LDA run on CGe3Si4 (space group Cm, no. 8), neutral Cu interstitial defect (Cu_i), supercell size: 32 atoms, reference: pure elements (remark: doubtful: it relaxed to a cell whose proportions differ from the given one's by over 8%) finished: E_form = 0.26 eV
GGA-PBEsol run on Zn5S2Se2Te (space group Imm2), (010) surface, 6.0 Å film finished: avg. NN distance r_NN = 2.359 Å, shortest interatomic distance d_min = 2.274 Å